First-principles data

We ran r2SCAN molecular dynamics on one impact of a neutral 25 eV Ar atom on hydroxylated m-HfO2(-111) (2.3 terminal + 2.3 bridging OH nm⁻²) after 3.1 nm⁻² OH → Cl exchanges (incident along the normal, aimed at a point 0.1 Å from the highest Hf atom, on a line that passes 1.87 Å from O at the top and 0.10 Å from Hf 1.0 Å below the top, slab at 0 K) (remark: the total energy wasn't well conserved; one trajectory, not a mean) and found that its greatest recoil energy of any of the slab's O atoms is 1.24 eV, its greatest recoil energy of any of the slab's Hf atoms is 10.57 eV, its greatest recoil energy of any of the slab's H atoms is 0.26 eV and its greatest recoil energy of any of the slab's Cl atoms is 0.56 eV.
When one impact of a neutral 25 eV Ar atom on amorphous SiO2 grafted with 4.1 Si-CH3 per nm² (incident along the normal, on a line that passes 1.54 Å from O 3.2 Å below the top and 1.40 Å from O 5.8 Å below the top, slab at 0 K) is calculated with r2SCAN molecular dynamics (remark: the total energy wasn't well conserved; one trajectory, not a mean; a learned potential made the glass), the greatest recoil energy of any of the slab's O atoms is 3.75 eV, the greatest recoil energy of any of the slab's Si atoms is 1.85 eV, the greatest recoil energy of any of the slab's C atoms is 0.18 eV and the greatest recoil energy of any of the slab's H atoms is 0.29 eV.